B3LYP-D4/C-PCM with no outer waters gives [Ni(NH₃)₆]³⁺ in aqueous solution (spin-1/2 octahedral complex) a N-H bond length of the most positive H of 1.025 Å, a zero-point energy of 621.8 kJ/mol, a harmonic wavenumber of the symmetric stretch of the bonds to Ni of 467 cm-1 and a coordination number of Ni of 6.